Computed values

| Crystal | Symmetry | Method | Result |
|---|---|---|---|
| CrMn2AlC | P4/mmm | r2SCAN | interband ε2 at 0.5 eV 31; interband ε2 at 0.75 eV 22; interband ε2 at 1 eV 25; interband ε2 at 1.25 eV 24; interband ε2 at 1.5 eV 23; interband ε2 at 2 eV 16 |
| orthorhombic ScZn3 | No. 63 | r2SCAN | interband ε2 at 0.5 eV 37; interband ε2 at 0.75 eV 39; interband ε2 at 1 eV 35; interband ε2 at 1.25 eV 36; interband ε2 at 1.5 eV 28; interband ε2 at 2 eV 21 |
| monoclinic La3Pd7Ga4 | No. 12 | r2SCAN | interband ε2 at 3 eV 13; interband ε2 at 5 eV 6.6 |
| tetragonal TiNiPt2 | No. 139 | r2SCAN | interband ε2 at 3 eV 27; interband ε2 at 5 eV 7.8 |
| tetragonal PdPt6Sn | No. 123 | r2SCAN | interband ε2 at 0.5 eV 118; interband ε2 at 0.75 eV 72; interband ε2 at 1 eV 40; interband ε2 at 1.25 eV 30; interband ε2 at 1.5 eV 22; interband ε2 at 2 eV 24 |
| rhombohedral Hf6AlN | No. 148 | r2SCAN | interband ε2 at 3 eV 13; interband ε2 at 5 eV 6.9 |
| trigonal Ti4CAs2P | No. 164 | r2SCAN | interband ε2 at 0.5 eV 33; interband ε2 at 0.75 eV 29; interband ε2 at 1 eV 32; interband ε2 at 1.25 eV 29; interband ε2 at 1.5 eV 24; interband ε2 at 2 eV 18 |
| orthorhombic Mg6Rh5Pd | No. 65 | r2SCAN | interband ε2 at 0.5 eV 40; interband ε2 at 0.75 eV 23; interband ε2 at 1 eV 15; interband ε2 at 1.25 eV 12; interband ε2 at 1.5 eV 12; interband ε2 at 2 eV 14 |
| CuTe | P4/nmm | r2SCAN+rVV10 | interband ε2 at 3 eV 2.2; interband ε2 at 5 eV 8.5 |
| La4Ni2Ag | Cmcm | r2SCAN | interband ε2 at 3 eV 12; interband ε2 at 5 eV 4.4 |
| orthorhombic LaAu4Ga | No. 63 | r2SCAN | interband ε2 at 3 eV 7.9; interband ε2 at 5 eV 7.8 |
| La2Pt3ZnP4 | P-4m2 | r2SCAN | interband ε2 at 0.5 eV 75; interband ε2 at 0.75 eV 45; interband ε2 at 1 eV 30; interband ε2 at 1.25 eV 20; interband ε2 at 1.5 eV 16; interband ε2 at 2 eV 13 |
| tetragonal LaMg8 | No. 139 | r2SCAN | interband ε2 at 3 eV 8.6; interband ε2 at 5 eV 1.3 |
| tetragonal Y5Zn2Sb | No. 140 | r2SCAN | interband ε2 at 0.5 eV 56; interband ε2 at 0.75 eV 39; interband ε2 at 1 eV 40; interband ε2 at 1.25 eV 32; interband ε2 at 1.5 eV 21; interband ε2 at 2 eV 12 |
| tetragonal YInBi | No. 139 | r2SCAN+rVV10 | interband ε2 at 0.5 eV 43; interband ε2 at 0.75 eV 33; interband ε2 at 1 eV 30; interband ε2 at 1.25 eV 30; interband ε2 at 1.5 eV 33; interband ε2 at 2 eV 20 |
| cubic TiFeNiZn | No. 216 | r2SCAN | interband ε2 at 0.5 eV 110; interband ε2 at 0.75 eV 49; interband ε2 at 1 eV 37; interband ε2 at 1.25 eV 28; interband ε2 at 1.5 eV 22; interband ε2 at 2 eV 23 |
| cubic Ti7SiN8 | No. 225 | r2SCAN | interband ε2 at 0.5 eV 52; interband ε2 at 0.75 eV 40; interband ε2 at 1 eV 25; interband ε2 at 1.25 eV 20; interband ε2 at 1.5 eV 11; interband ε2 at 2 eV 6.0 |
| orthorhombic ZrWMo | No. 74 | r2SCAN | interband ε2 at 0.5 eV 28; interband ε2 at 0.75 eV 27; interband ε2 at 1 eV 31; interband ε2 at 1.25 eV 40; interband ε2 at 1.5 eV 40; interband ε2 at 2 eV 36 |
| orthorhombic Ta6W5Al | No. 71 | r2SCAN | interband ε2 at 3 eV 18; interband ε2 at 5 eV 18 |
| Ag6In | R-3 | r2SCAN | interband ε2 at 0.5 eV 71; interband ε2 at 0.75 eV 42; interband ε2 at 1 eV 23; interband ε2 at 1.25 eV 14; interband ε2 at 1.5 eV 7.2; interband ε2 at 2 eV 3.8 |
| tetragonal Sr2HfPd3Sb4 | No. 115 | r2SCAN | interband ε2 at 0.5 eV 21; interband ε2 at 0.75 eV 11; interband ε2 at 1 eV 11; interband ε2 at 1.25 eV 10; interband ε2 at 1.5 eV 9.4; interband ε2 at 2 eV 11 |
| Pt2Mo-type MoNi2 | No. 71 | r2SCAN | interband ε2 at 0.5 eV 44; interband ε2 at 0.75 eV 46; interband ε2 at 1 eV 47; interband ε2 at 1.25 eV 45; interband ε2 at 1.5 eV 41; interband ε2 at 2 eV 35 |
| rhombohedral Sr4In3 | No. 148 | r2SCAN | interband ε2 at 0.5 eV 81; interband ε2 at 0.75 eV 66; interband ε2 at 1 eV 40; interband ε2 at 1.25 eV 25; interband ε2 at 1.5 eV 17; interband ε2 at 2 eV 11 |
| cubic PdBe4Al | No. 216 | r2SCAN | interband ε2 at 3 eV 17; interband ε2 at 5 eV 10 |